amorphous Si₃N₄, surface groups: 4.3 NH₂/nm² + 4.3 NH/nm², reaction N-H* + Si2Cl6 → N-Si(SiCl3)Cl2* + HCl, supercell area 1.16 nm², p_gas = 10 Pa / transition-state theory on ωB97M-V//r2SCAN+rVV10 (remark: r2SCAN+rVV10 missed its lab check on sticking probabilities; its edge-sharing tetrahedra may be unusually reactive; one patch of a glass that a learned potential made; the adsorbed by-product has given its proton to another atom; the slab has a lower form) / log10 of the reverse rate constant in s⁻¹ (250 °C): 5.3
AlN(10-10), with one OH on each top Al and one H on each top N, Cl atom (in Cl3Si; bonded to Si; one of 3 alike) of reacted SiCl4 (split into Cl3Si (on O) and Cl (with no bond to the surface)), coverage 1.08 per nm² / HSE06 ΔSCF on r2SCAN+rVV10 geometries (remark: its lab check passed, but had no case like this; the surface is metastable, as it has a lower form; other products may be lower) / core-level Cl 2p3/2 binding energy (from the vacuum level of the adsorbate-free surface, calibrated to one measured line): 204.52 eV
Mo adatom at a close-packed step on Mo(110) with Ni at alternate step-edge sites / DFT (PBEsol) (remark: the same calculation in r2SCAN+rVV10 missed its lab check on metal adatoms; the adatom is metastable, as it's lower once it enters or rearranges the surface; the added element's arrangement is assumed) / adsorption energy at the step's foot, from the free atom (negative if bound): -6.550 eV
one He atom on free-standing monolayer 1H-MoS2 with two S vacancies, one in each face and as close as they can be / transition-state theory on HSE06-D3(BJ) on r2SCAN+rVV10 geometries (remark: not checked against measurements; bonds of the sheet break open; rough, by a factor of ten or more; no tunnelling) / log10 of the rate of crossing the barrier through the sheet in s⁻¹ (per opening, from the gas at 1 bar, 25 °C): -61.3 / log10 of the rate of crossing the barrier through the sheet in s⁻¹ (per opening, from the gas at 1 bar, 400 °C): -23.4
reaction in which Cl₂ oxidises the Ge–Ge bond of the germanium model fragment Ge(GeH₃)(OH)₂-GeH₃ in an aqueous medium, etchant conc. 1 M, single-step oxidation, 3 added explicit H₂O / ωB97M-V/SMD//B3LYP-D4 (remark: this method missed its lab check; ωB97M-V's barriers for Ge and SiGe are far above those from measured etch rates) / Gibbs energy barrier at 25 °C (largest rise from the reactants or any minimum reached first): 86.0 kJ/mol / log10 of the Eyring rate per bond in s⁻¹ (25 °C, 1 mol/L of etchant): -2.3 / log10 of the second-order Eyring rate constant per bond in L mol⁻¹ s⁻¹ (25 °C, dilute limit): -2.3
Cr(CO)₆ adsorbed on Ru(0001)-(2×2)-O with 0.25 ML O in hcp hollows, adsorbed without dissociation, 0.99/nm² / rev-vdW-DF2 (remark: not checked against measurements; at best metastable, as a reacted form is lower in r2SCAN+rVV10) / adsorption energy (negative if bound): -2.61 eV
polar orthorhombic (space group No. 29) Hf₀.₅Zr₀.₅O₂ co-substituted with Al (6.25% of cation sites) and Ge (3.12% of cation sites) plus compensating O-site vacancies (1.56% of O sites), all stresses relaxed to zero, one SQS model Zr₁₅Hf₁₄Al₂GeO₆₃, homogeneous (not domain-wall) switching with polar and spacer layers swapped / r2SCAN+rVV10 (remark: this method missed its lab check; real films switch at far lower fields) / intrinsic coercive field from the path's steepest slope (forward): 6.5 MV/cm / intrinsic coercive field from the path's steepest slope (backward): 4.2 MV/cm
GeH4 adsorbed on a free monolayer of WSe2, coverage 0.66 per nm², intact / r2SCAN+rVV10 (remark: not checked against measurements) / adsorption energy (negative if bound): -0.19 eV